Simulation summary

With ωB97X-D3(BJ), we obtain for the saddle point of the gas-phase ReF6 + CH3CH(CH3)OH → Re(CH3CH(CH3)O)F5 + HF protolysis step (on the doublet surface) a length of the developing hydrogen–fluorine bond of 1.07 Å and a Mayer bond order between the bond-forming H and F atoms of 0.60. Calculations on the reactant adduct in the vapor-phase protolysis step PtF6 + HBr → PtBrF5 + HF (triplet electronic state) with ωB97X-D3(BJ) yield a hydrogen–fluorine distance for the bond that the reaction forms of 2.46 Å and a hydrogen-fluorine bond order from Mayer analysis for the bond that the reaction forms of 0.00. Calculations on the reactant adduct in the vapor-phase protolysis step Ta(NH2)3F2 + NH3 → Ta(NH2)4F + HF (total electron spin 0) with ωB97X-D3(BJ) yield a hydrogen–fluorine distance for the bond that the reaction forms of 2.35 Å and a hydrogen-fluorine bond order from Mayer analysis for the bond that the reaction forms of 0.00. With ωB97X-D3(BJ), we obtain for the gas-phase reaction PtF6 + CH3SH → Pt(CH3S)F5 + HF a newly formed H–F bond distance in product 2 of 0.93 Å and a MBO(H–F) for the new bond in the second product of 0.97. Calculations on the ZrF4 + HBr → ZrBrF3 + HF TS (protolysis, gas phase) (S = 0 pathway) with ωB97X-D3(BJ) yield a length of the developing hydrogen–fluorine bond of 1.25 Å and a Mayer bond order between the bond-forming H and F atoms of 0.33. Calculations on a gas-phase intermediate on the protolysis route from PtF6 + CH3CH2OH to Pt(CH3CH2O)F5 + HF (triplet, whose only reacting bonds are the old Pt-F and the new H-F) with ωB97X-D3(BJ) yield a hydrogen–fluorine distance for the bond that the reaction forms of 0.95 Å and a hydrogen-fluorine bond order from Mayer analysis for the bond that the reaction forms of 0.89. With ωB97X-D3(BJ), we obtain for the WF6 + HBr → WBrF5 + HF TS (protolysis, gas phase) (S = 0 pathway) a length of the developing hydrogen–fluorine bond of 1.27 Å and a Mayer bond order between the bond-forming H and F atoms of 0.30. Calculations on the entrance-channel complex of gas-phase protonolysis, WOF4 + CH3CH(CH3)OH → WO(CH3CH(CH3)O)F3 + HF (total electron spin 0) with ωB97X-D3(BJ) yield a hydrogen–fluorine distance for the bond that the reaction forms of 2.57 Å and a hydrogen-fluorine bond order from Mayer analysis for the bond that the reaction forms of 0.00.